CoPt2Ni9 (No. 123); WC; N(E) within ~0.4 eV of EF 1.488 states/eV per atom; spin polarization ratio near the Fermi energy -58.53 %; maximum site-projected spin moment 1.870 Bohr magnetons
Ga2PAs (R3m), on the lattice of In2PAs; DFT (PBE) (remark: without LO-TO splitting); highest optical phonon frequency at Γ 254 cm^-1